Simulation summary

RuCuAl4 (P3m1, #156) by HSE03 => electronic DOS in a window of about ±0.2 eV centered on the Fermi energy 0.479 states/eV per atom
MgIrCu2 (P4/mmm, #123) by HISS => electronic DOS in a window of about ±0.2 eV centered on the Fermi energy 0.398 states/eV per atom, ⟨vF⟩ 6.270 10⁵ m/s
TaSi2C3 (P3m1, #156) by HSE06 => electronic DOS in a window of about ±0.2 eV centered on the Fermi energy 0.252 states/eV per atom
Ti2NbV2Fe (C2/m, #12) by optB86b-vdW (remark: doubtful: the average over energy may be far from the value at the Fermi level itself, and can even change the other way) => electronic DOS in a window of about ±0.2 eV centered on the Fermi energy 0.884 states/eV per atom
Hf2C (R-3m, #166) by AM05 => electronic DOS in a window of about ±0.2 eV centered on the Fermi energy 0.573 states/eV per atom, ⟨vF⟩ 3.852 10⁵ m/s, ħω_p (directional average) 4.090 eV, basal-plane Drude plasma energy ħω_p 4.334 eV, c-axis unscreened plasma energy 3.550 eV, directionally averaged resistivity–mean free path product 13.35 10⁻¹⁶ Ω m²
Mo2WB2 (P4/mbm, #127) by HSE06 => electronic DOS in a window of about ±0.2 eV centered on the Fermi energy 0.398 states/eV per atom
Pd4Mo (R-3m), on the lattice of Ta4Mo by optB86b-vdW => electronic DOS in a window of about ±0.2 eV centered on the Fermi energy 0.938 states/eV per atom
InGa2Zn (Pmmm) by HSE06 (remark: doubtful: the k-mesh, or the interpolation on it, may be too coarse) => electronic DOS in a window of about ±0.2 eV centered on the Fermi energy 0.326 states/eV per atom, ⟨vF⟩ 10.76 10⁵ m/s
PdCu4In (F-43m, #216) by LDA => electronic DOS in a window of about ±0.2 eV centered on the Fermi energy 0.317 states/eV per atom
HfTiSi (P4/nmm) by r2SCAN => electronic DOS in a window of about ±0.2 eV centered on the Fermi energy 0.778 states/eV per atom, ħω_p (directional average) 3.934 eV, basal-plane Drude plasma energy ħω_p 4.337 eV, c-axis unscreened plasma energy 2.970 eV, directionally averaged resistivity–mean free path product 11.93 10⁻¹⁶ Ω m², in-plane ρ0 × λ (⊥ c) 9.725 10⁻¹⁶ Ω m²
Mn2Ge (P63/mmc, #194), -1% (0001) biaxial strain by r²SCAN+SOC => electronic DOS in a window of about ±0.2 eV centered on the Fermi energy 0.447 states/eV per atom, max. atomic spin moment ms 3.359 Bohr magnetons, highest atom-resolved orbital moment mL in absolute value 0.014 Bohr magnetons
Mo3Ag (Immm, #71) by PBEsol => electronic DOS in a window of about ±0.2 eV centered on the Fermi energy 0.784 states/eV per atom, ⟨vF⟩ 4.015 10⁵ m/s, G_Hill 75.64 GPa, E_Hill 204.6 GPa, ħω_p (directional average) 5.155 eV, directionally averaged resistivity–mean free path product 8.730 10⁻¹⁶ Ω m²
WRuN (P2/m, #10) by r²SCAN+SOC => electronic DOS in a window of about ±0.2 eV centered on the Fermi energy 0.495 states/eV per atom
TiNbSi2 (Immm) by HSE12+SOC => electronic DOS in a window of about ±0.2 eV centered on the Fermi energy 0.297 states/eV per atom, ⟨vF⟩ 7.444 10⁵ m/s
SbRh3 (Pm-3m, #221) by SCAN => electronic DOS in a window of about ±0.2 eV centered on the Fermi energy 0.425 states/eV per atom, ⟨vF⟩ 3.864 10⁵ m/s
Sc2RuNi (Fm-3m, #225) by HSE06 => electronic DOS in a window of about ±0.2 eV centered on the Fermi energy 0.283 states/eV per atom, ⟨vF⟩ 5.643 10⁵ m/s
Li5AuCu4 (Cmmm, #65) by revTPSS => electronic DOS in a window of about ±0.2 eV centered on the Fermi energy 0.303 states/eV per atom
LaRu2GeSi (I4mm, #107) by vdW-DF3-opt2 => electronic DOS in a window of about ±0.2 eV centered on the Fermi energy 0.448 states/eV per atom
ZrTiPd (P4/mmm, #123) by PBEsol => electronic DOS in a window of about ±0.2 eV centered on the Fermi energy 0.746 states/eV per atom, G_Hill 48.89 GPa, E_Hill 131.7 GPa, single-crystal elastic constant C11 209.4 GPa, single-crystal elastic constant C12 95.98 GPa, single-crystal elastic constant C13 129.7 GPa
Ti2MoPd (P4/mmm, #123) by rev-vdW-DF2 => electronic DOS in a window of about ±0.2 eV centered on the Fermi energy 0.685 states/eV per atom, ⟨vF⟩ 3.211 10⁵ m/s
CoPdCu (Imm2, #44) by LDA => electronic DOS in a window of about ±0.2 eV centered on the Fermi energy 1.196 states/eV per atom, ⟨vF⟩ 2.415 10⁵ m/s, spin polarization near the Fermi level -75.75 %, max. atomic spin moment ms 1.674 Bohr magnetons
Pd5SnSe2 (I4/mmm, #139), -1.5% (001) biaxial strain by optB88-vdW => electronic DOS in a window of about ±0.2 eV centered on the Fermi energy 0.364 states/eV per atom
La2AuAg3 (Pmm2, #25) by OFR2 => electronic DOS in a window of about ±0.2 eV centered on the Fermi energy 0.816 states/eV per atom
MgCaPt2Al2 (P-3m1, #164) by rev-vdW-DF2 => electronic DOS in a window of about ±0.2 eV centered on the Fermi energy 0.401 states/eV per atom
Hf2ZnC (P63/mmc, #194) by BEEF-vdW => electronic DOS in a window of about ±0.2 eV centered on the Fermi energy 0.596 states/eV per atom
Zr2CO (R-3m, #166), +1% axial strain in the [0001] direction by HSE06 => electronic DOS in a window of about ±0.2 eV centered on the Fermi energy 0.233 states/eV per atom, ⟨vF⟩ 7.297 10⁵ m/s, energy relative to the unstrained structure 1.075 meV/atom, uniaxial stress (+ tensile, − compressive) 2.824 GPa
YAl2Ge2 (P-3m1, #164) by rev-vdW-DF2 => electronic DOS in a window of about ±0.2 eV centered on the Fermi energy 0.308 states/eV per atom
Zr4CN (Cmmm, #65), -2% (010) biaxial strain by HSE06 => electronic DOS in a window of about ±0.2 eV centered on the Fermi energy 0.434 states/eV per atom, energy relative to the unstrained structure 17.53 meV/atom, average in-plane stress (tensile positive) -8.844 GPa
LaRu (Pm-3m, #221), lattice fixed to that of YRu by r2SCAN => electronic DOS in a window of about ±0.2 eV centered on the Fermi energy 0.660 states/eV per atom, ⟨vF⟩ 6.313 10⁵ m/s, ħω_p (directional average) 6.266 eV, directionally averaged resistivity–mean free path product 8.590 10⁻¹⁶ Ω m²
BaZnGaSi2 (I-4m2, #119) by r2SCAN => electronic DOS in a window of about ±0.2 eV centered on the Fermi energy 0.189 states/eV per atom, ħω_p (directional average) 4.497 eV, basal-plane Drude plasma energy ħω_p 5.250 eV, c-axis unscreened plasma energy 2.356 eV, directionally averaged resistivity–mean free path product 24.03 10⁻¹⁶ Ω m², in-plane ρ0 × λ (⊥ c) 18.14 10⁻¹⁶ Ω m²
MgPdZn2 (I4/mmm, #139) by LDA => electronic DOS in a window of about ±0.2 eV centered on the Fermi energy 0.212 states/eV per atom, ⟨vF⟩ 10.42 10⁵ m/s
LuZrPd2Sb2 (P-3m1), on the lattice of LaZrPd2Sb2 by HSE06 => electronic DOS in a window of about ±0.2 eV centered on the Fermi energy 0.390 states/eV per atom